Compound & Symmetry & Case & Theory & Result \\
\hline
Y2Sc3O7 & C2/m & - & r²SCAN & bulk modulus 185 GPa \\
Bi$_2$InAu$_2$ & No. 194 & (10$\bar{1}$4) surface plane & r2SCAN+rVV10 & workfunction 4.3 eV \\
PtPr & No. 62 & - & r²SCAN & bulk modulus 98 GPa \\
Pt4Cu2ZnAl & Cmmm & - & r²SCAN & modulus of elasticity in shear 72 GPa; Young's modulus (Y) 194 GPa \\
Ta$_2$Ni$_2$Mg$_2$O$_9$ & No. 60 & - & r2SCAN+U & maximum magnetic moment on an individual atom 1.69 μB; energetic preference for ferromagnetism over the lowest-lying alternative ordering -2 meV per magnetic atom \\
Li$_{10}$MgP$_4$O$_{16}$ & No. 6 & (012) surface plane & r²SCAN & surface formation energy 0.7 J m⁻² \\
Mg$_4$CuO$_5$ & No. 12 & - & r2SCAN+U & bulk modulus 156 GPa \\
Mg3SnO2(PO4)2 & P21/c & - & r2SCAN+rVV10 & bulk modulus 112 GPa \\